We ran PBEsol on ThGeSe [I4/mmm, tetragonal] and found that its E_f is -1.32 eV per atom.
We ran optB88-vdW on RuCoGeAl [P4mm, tetragonal] (remark: doubtful: it includes the strain energy of another functional's geometry) and found that its E_f is -0.32 eV per atom.
We ran PBE+D2 on Zn2SeTe [R3m] (remark: doubtful: it includes the strain energy of another functional's geometry) and found that its E_f is -0.48 eV per atom.
We ran PET-OMAD-S (machine-learned potential) on Cd4S3Se [P3m1, trigonal] and found that its E_f is -0.61 eV per atom.
We ran MACE-MPA-0 (machine-learned potential) on GaInAsSb [Cm, monoclinic] and found that its E_f is -0.18 eV per atom.
We ran PBEsol on MoTiSi2 [Pmm2, orthorhombic] and found that its E_f is -0.47 eV per atom.
We ran PET-OMat-S (machine-learned potential) on Co2Ni5 [Immm] and found that its E_f is 0.00 eV per atom.
We ran r2SCAN on HfCrSb2 [P-3m1] (remark: not the ground state; doubtful: it includes the strain energy of another functional's geometry) and found that its E_f is -0.35 eV per atom.
When TaHfCSi [R3m, rhombohedral] is calculated with PBE (remark: doubtful: it includes the strain energy of another functional's geometry), the E_f is -0.60 eV per atom.
When BiRuFe2O6 [R3] is calculated with PBEsol (remark: not the ground state; doubtful: the run may have ended in a false, metastable or unconverged electronic or spin state), the E_f is -1.08 eV per atom.
When In2BAlN4 [I-4, tetragonal] is calculated with SevenNet-l3i5 (machine-learned potential), the E_f is -0.42 eV per atom.
When Sn2Au3Ag3 [Pm, monoclinic] is calculated with SevenNet-0 (machine-learned potential), the E_f is -0.08 eV per atom.